reaction 2 Ru(C6H6)(chd)(g) + 3 SiH3N(CH3)2(g) → Ru2Si3(s) + 2 C6H6(g) + 3 CH3NCH2(g) + 6 C2H2(g) + 8 H2(g), chd: 1,3-cyclohexadiene; ωB97M-V with measured sublimation enthalpies and rev-vdW-DF2's formation energy of the solid (remark: this method missed its lab check); reaction enthalpy at 298 K 10.96 eV
the reaction 1/2 [RuCl2(CO)3]2(g) + SiH4(g) → Ru(s) + SiCl2(g) + 3 CO(g) + 2 H2(g); CCSD(T) with measured sublimation enthalpies; reaction enthalpy at 298 K 2.07 eV
reaction MoH2(EtCp)2(g) + 14 H2O(g) → Mo(s) + 14 CO(g) + 24 H2(g); ωB97M-V with measured sublimation enthalpies (remark: this method missed its lab check); reaction enthalpy at 298 K 17.80 eV
reaction Co(acac)3(g) + 2 SiCl4(g) + 5/2 H2(g) → CoSi2(s) + 2 CH2CO(g) + 7/2 C2H4(g) + 4 CO(g) + 8 HCl(g), acac: acetylacetonate; ωB97M-V with measured sublimation enthalpies and rev-vdW-DF2's formation energy of the solid (remark: this method missed its lab check); reaction enthalpy at 298 K 12.93 eV
the reaction Ti(C6H6)2(g) + 3 [Al(CH3)2Cl]2(g) + 9/2 H2(g) → Al3Ti(s) + 3 Al(CH3)Cl2(g) + 2 C6H6(g) + 9 CH4(g); ωB97M-V with measured sublimation enthalpies and rev-vdW-DF2's formation energy of the solid (remark: this method missed its lab check); reaction enthalpy at 298 K -2.79 eV
reaction Ni(acac)2(g) + 2 SiH3N(CH3)2(g) → NiSi2(s) + 2 CH3C(O)CHCCH2(g) + 2 CH3NCH2(g) + 3 H2(g) + 2 H2O(g), acac: acetylacetonate; ωB97M-V with measured sublimation enthalpies and rev-vdW-DF2's formation energy of the solid (remark: this method missed its lab check); reaction enthalpy at 298 K 4.41 eV
reaction 1/2 [RhCl3]2(g) + 3/2 H2(g) → Rh(s) + 3 HCl(g); ωB97M(2) with measured sublimation enthalpies (remark: the same calculation in ωB97M-V missed its lab check); reaction enthalpy at 298 K -2.28 eV
reaction Ti(N(CH3)2)3Cp(g) + 1/2 [AlCl3]2(g) + 7/2 H2(g) → TiAl(s) + CpH(g) + 3 HN(CH3)2(g) + 3 HCl(g); CCSD(T) with measured sublimation enthalpies and rev-vdW-DF2's formation energy of the solid; reaction enthalpy at 298 K 5.49 eV
reaction Ni(dmap)2(g) + 1/3 Si3H8(g) → NiSi(s) + 2 CH3N(CH3)CH2C(CH3)O(g) + 7/3 H2(g), dmap: 1-dimethylamino-2-propoxide; ωB97M(2) with measured sublimation enthalpies and rev-vdW-DF2's formation energy of the solid (remark: the same calculation in ωB97M-V missed its lab check); reaction enthalpy at 298 K 0.32 eV
the reaction IrH(PF3)4(g) + 9/2 O3(g) → Ir(s) + 4 POF3(g) + 9/2 O2(g) + 1/2 H2O(g); ωB97M-V with measured sublimation enthalpies (remark: this method missed its lab check); reaction enthalpy at 298 K -18.94 eV
reaction Sc(MeCp)3(g) + 3/2 [AlI3]2(g) + 3 H2(g) → Al3Sc(s) + 3 cyclo[C(CH2)CHCHCHCH](g) + 9 HI(g); ωB97M(2) with measured sublimation enthalpies and rev-vdW-DF2's formation energy of the solid (remark: the same calculation in ωB97M-V missed its lab check); reaction enthalpy at 298 K 15.69 eV
the reaction Co(CH2CHCH2)(CO)3(g) + Al(CH3)3(g) → CoAl(s) + 3 C2H2(g) + 3 CO(g) + 4 H2(g); ωB97M(2) with measured sublimation enthalpies and rev-vdW-DF2's formation energy of the solid (remark: the same calculation in ωB97M-V missed its lab check); reaction enthalpy at 298 K 9.97 eV
reaction 3 IrCp(CO)2(g) + 10 SiH2I2(g) → Ir3Si5(s) + 3 CpH(g) + 5 SiI4(g) + 6 CO(g) + 17/2 H2(g); ωB97M(2) with measured sublimation enthalpies and rev-vdW-DF2's formation energy of the solid (remark: the same calculation in ωB97M-V missed its lab check); reaction enthalpy at 298 K -0.95 eV
reaction WCl5(g) + 13/2 SiHCl3(g) → WSi2(s) + 9/2 SiCl4(g) + 13/2 HCl(g), per WCl5 consumed; ωB97M(2) with measured sublimation enthalpies and rev-vdW-DF2's formation energy of the solid (remark: the same calculation in ωB97M-V missed its lab check); reaction enthalpy at 298 K 0.32 eV
overall reaction TiCl4(g) + 2 Si2H6(g) = TiSi2(s) + 2 SiCl2(g) + 6 H2(g); ωB97M-V with measured sublimation enthalpies and rev-vdW-DF2's formation energy of the solid (remark: this method missed its lab check); reaction enthalpy at 298 K 1.00 eV
the reaction 3 RhCl(PF3)2(g) + 11/6 Si3H8(g) → Rh3Si4(s) + 6 PF3(g) + 3/2 SiCl2(g) + 22/3 H2(g); CCSD(T) with measured sublimation enthalpies and rev-vdW-DF2's formation energy of the solid; reaction enthalpy at 298 K -7.44 eV
reaction Mo(N(CH3)2)4(g) + 4 SiH3Cl(g) → MoSi2(s) + 4 CH3NCH2(g) + 2 SiCl2(g) + 8 H2(g); ωB97M(2) with measured sublimation enthalpies and rev-vdW-DF2's formation energy of the solid (remark: the same calculation in ωB97M-V missed its lab check); reaction enthalpy at 298 K 3.44 eV
reaction NbCp(CO)4(g) + 2 SiH4(g) → NbSi2(s) + 5/2 C2H2(g) + 4 CO(g) + 4 H2(g); CCSD(T) with measured sublimation enthalpies and rev-vdW-DF2's formation energy of the solid; reaction enthalpy at 298 K 4.73 eV
reaction TaI5(g) + 14 AlH(CH3)2(g) → Al3Ta(s) + 15/2 Al(CH3)3(g) + 2 Al(CH3)2I(g) + 3/2 Al(CH3)I2(g) + 7 H2(g); ωB97M-V with measured sublimation enthalpies and rev-vdW-DF2's formation energy of the solid (remark: this method missed its lab check); reaction enthalpy at 298 K -9.86 eV